DFT results

compound	space group	system	theory	D(E) averaged from about 0.4 eV below to about 0.4 eV above E_F [states/eV per atom]	spin polarization near the Fermi level [%]	total magnetic moment per cell [μ_B]	largest local spin magnetic moment μ_spin [μ_B]
Y3Pt2AuZn3	P31m, No. 157	Mn dopant on a Pt site (Mn_Pt), 1/6 substitution	HISS	0.540	-1.37	3.626	4.521